With HSE06 on r2SCAN geometries, we obtain for an O atom (bonded to 2 Ga and 2 Zn; to 2 Ga and 1 Zn without the defect; 3.40 Å from the defect) at interstitial H (charge +1; as a hydroxyl; nearest metals Zn at 2.5 Å, In at 2.6 Å, Ga at 3.0 Å, In at 3.0 Å and In at 3.2 Å) in InGaZnO4 (amorphous) (remark: such values missed their lab check; a learned potential made the glass; includes a lasting rearrangement of the glass; the sign means little, as η is near 1) a ¹⁷O C_Q of -2.56 MHz.